Compound; Symmetry; Method; Formation energy [eV/atom]
Pb₃SeTe₂; Immm; DFT (r2SCAN); -0.55